Simulation summary

Task: estimate the DFT (r2SCAN) result for Hf$_3$HF$_{11}$ (P1).
Answer: D$_{calc}$ 6.91 g/cm^3, ΔE vs. competing phases 32 meV atom⁻¹ and cohesive energy (E$_{coh}$) 5.80 eV per atom

Q: What does DFT (r2SCAN) give for ZrHS (P4/nmm)?
A: The formation energy from the elements is -1.17 eV per atom.

Q: What does DFT (r2SCAN) give for TiCeO$_4$ (P2$_1$/c)?
A: The atomic volume is 12.0 Å3/atom.

Task: estimate the r²SCAN, of the electrons alone, at long wavelengths result for AuAgS (Cmcm).
Answer: real part of the refractive index 2.964 and birefringence 0.171

Task: estimate the DFT (r2SCAN) result for cadmium tetrahydroborate (P$\bar{4}$n2).
Answer: atomic volume 9.2 Å3/atom

Task: estimate the DFT (r2SCAN) result for Ni$_2$Lu$_2$Ca$_3$ (Cmmm).
Answer: formation energy from the elements -0.21 eV per atom

Task: estimate the r²SCAN+rVV10 result for In$_3$Pd$_2$ (P$\bar{3}$m1).
Answer: atomic volume 19.7 Å3/atom

Q: What does DFT (r2SCAN) give for MoTaNaO$_6$ (R3)?
A: The electronic part of the relative permittivity (ε$_{el}$) is 5.26, the min ω$_{opt}$(Γ) is 76 cm^-1, the frequency of the highest optical mode at the Γ point (LO–TO splitting included) is 983 cm^-1 and the average frequency of the IR-active modes is 117 cm^-1.

Q: What does r²SCAN, from the optical spectrum give for Mo$_3$BaN$_6$ (P6$_3$22)?
A: The ħω_p (Drude) is 2.77 eV.

Task: estimate the r²SCAN+rVV10 result for ScSiH (Cmcm).
Answer: D$_{calc}$ 3.32 g/cm^3, ΔE vs. competing phases 14 meV atom⁻¹, cohesive energy (E$_{coh}$) 4.46 eV per atom and total density of states (TDOS) at E$_F$ 0.17 per eV per atom

Task: estimate the r²SCAN+rVV10 result for In$_2$Ca$_3$Sr$_2$N$_3$ (Cmmm) (wavelength: 1064, thickness: 10).
Answer: minimum ħω_p over polarizations 0.51 eV, E$_p$,mid/E$_p$,max of the three principal plasma energies 0.77, reflectance at 1064 nm 52 %, negative of the ratio of the real to the imaginary part of the permittivity at 1064 nm 0.51, lightness L* 64 and colour coordinate a* 0.00

Task: estimate the DFT (r2SCAN) result for K2UO4 (I4/mmm).
Answer: electronic part of the relative permittivity (ε$_{el}$) 3.58

Task: estimate the hybrid DFT (HSE06) result for K2CuTaO4 (P4/mmm).
Answer: theoretical band gap E$_g$ 3.16 eV

Task: estimate the r²SCAN+rVV10 result for Ba2CuSbI2 (R3m).
Answer: D$_{calc}$ 5.13 g/cm^3 and cohesive energy (E$_{coh}$) 3.76 eV per atom

Task: estimate the r²SCAN+rVV10 result for GaNiTiLi (F$\bar{4}$3m).
Answer: net spin moment 0.00 Bohr magnetons per atom

Task: estimate the r²SCAN+rVV10 result for AcPbClF$_4$ (R3m).
Answer: theoretical band gap E$_g$ 5.11 eV